Compound	Symmetry	Case	Method	Remark	Interaction energy of the pair (negative for attraction) [eV]
Ta4Cr7Mo	Cmm2	close pair	SevenNet-0 (machine-learned potential)	-	0.032
Y2Sc2CdIn11	Cm	close pair	MACE-MPA-0 (machine-learned potential)	-	-0.024
Ca6Mg3Cu10Au2Ga9	C2	middle pair	vdW-DF2	doubtful: it includes the strain energy of another functional's geometry	0.035
Sr9LaPd4In2	C2/m	far pair	PET-MAD-S 1.6 (machine-learned potential)	-	0.038
Ca2Sc2AlZn7	Pm	far pair	MS-PBEl	doubtful: it includes the strain energy of another functional's geometry	0.001
NaTi7Al4N4	P-3m1	middle pair	hybrid DFT (HSE06)	doubtful: it includes the strain energy of another functional's geometry	0.522
Sc3Hf9Al22Ga2	P1	far pair	DFT (PBEsol)	doubtful: the reference from which the result counts may be unsound	-0.071
Ga6Al2P2SiSb5	Amm2	far pair	DFT (r2SCAN)	-	0.065
VAu7Cu8	C2/m	far pair	CHGNet 0.3.0 (machine-learned potential)	-	0.019
WSi7GeC7	Cm	far pair	DFT (PBEsol)	doubtful: the cells may differ in a second way, such as a distortion that only some of them made, so their differences needn't come from the stated change	-1.172
Nb24Te7Br	Cmmm	far pair	hybrid DFT (HSE06)	doubtful: it includes the strain energy of another functional's geometry	0.093
MgZn3Sn2SO7	P1	far pair	PBEsol+D3(BJ)	doubtful: it includes the strain energy of another functional's geometry	-0.376